crystal & system & functional & remark & result \\
\hline
Al diffusion along the Σ5 (210)[001] symmetric tilt grain boundary in fcc Rh & - & DFT-PBEsol & the same calculation in r2SCAN missed its lab check & relative stability of substitutional Al (energy above the lowest-energy Al state there) 0.00 eV; energy of the Al–vacancy complex on Rh sites above the most stable Al configuration there 1.25 eV; Al interstitial(cy) energy relative to the Al ground-state configuration there 0.59 eV \\
Al diffusion along the coincidence interface of Rh(111) with Al-terminated α-Al2O3(0001) & 3:1 surface unit cells, twist angle 30°, in-plane strain in Al₂O₃ of -2.2% and -2.2% & DFT (r2SCAN) & this method missed its lab check; an idealized interface; the cell's two interfaces act on each other across the thin layer & relative stability of substitutional Al (energy above the lowest-energy Al state there) 0.00 eV; energy of the Al–vacancy complex on Rh sites above the most stable Al configuration there 0.44 eV; Al interstitial(cy) energy relative to the Al ground-state configuration there 0.41 eV \\
Al diffusion along the coincidence interface of Ru(0001) with Si-terminated 3C-SiC(111) & 4:3 surface unit cells, twist angle 30°, in-plane strain in SiC of 1.4% and 1.4% & DFT (r2SCAN) & this method missed its lab check; an idealized interface & relative stability of substitutional Al (energy above the lowest-energy Al state there) 0.00 eV; energy of the Al–vacancy complex on Ru sites above the most stable Al configuration there 1.89 eV \\